DFT-PBEsol run on Co5Al (P-62m), +2% biaxial strain in the (0001) plane finished: lattice constant a = 4.380 Å, lattice constant c = 3.974 Å, density = 8.091 g/cm³, mean distance to the nearest neighbour = 2.460 Å, shortest distance from Al to its first shell of neighbours = 2.488 Å, longest distance from Al to its first shell of neighbours = 2.529 Å
HSEsol run on tetragonal V3Al (P4/mmm) finished: calculated band gap = 0.0 eV [measured: V3Al (A15, Pm-3n): band gap = 0 eV (a metal, no gap)]
DFT-r2SCAN run on cubic NaYCo4O8 (F-43m), ε_biax = -3% in the (001) plane finished: calculated smallest direct gap = 1.732 eV
rev-vdW-DF2 run on Sc4RhAg3 (P4/mmm) (remark: doubtful: it includes the strain energy of another functional's geometry) finished: formation energy = -0.5 eV/atom
DFT-PBEsol run on Y2AsBi (P4/mmm) finished: formation energy = -1.2 eV/atom
DFT (LDA) run on cubic TlVN2 (Fd-3m) finished: calculated band gap = 0.6 eV
DFT-r2SCAN run on orthorhombic Pd2As (Cmc2_1), ε_biax = -2.4% in the (001) plane finished: longest distance from As to its first shell of neighbours = 2.777 Å, strain normal to the (001) plane = 2.733 %
DFT-r2SCAN run on Cu6BiSbSe8 (Amm2), +1.2% biaxial strain in the (001) plane (remark: doubtful: the average over energy may be far from the value at the Fermi level itself, and can even change the other way) finished: density of states within about 0.4 eV of the Fermi level = 0.553 states/eV per atom
r2SCAN+rVV10 run on hexagonal CdGa2HfO6 (P-6m2) finished: calculated band gap = 0.0 eV
PBEsol+DMFT run on orthorhombic Mn2Co3NiAu2N (Fmm2), ε_biax = -0.75% in the (001) plane finished: calculated band gap = 0.0 eV
PET-OMat-S (machine-learned potential) run on tetragonal HfTi3N2 (P4mm) finished: bulk modulus = 172 GPa
DFT-PBEsol run on monoclinic In4SiS4 (Cc), +2% uniaxial deformation along [010] finished: longest distance from In to its first shell of neighbours = 3.632 Å, mean transverse strain = -0.734 %